{"formula": "PbZrLi4O6", "sg": "C2", "xc": "hybrid DFT (HSE06)", "remark": "doubtful: it includes the strain energy of another functional's geometry", "energy of mixing from Li2ZrO3 and Li2PbO3 in the C2/c structure [meV/atom]": 16.09}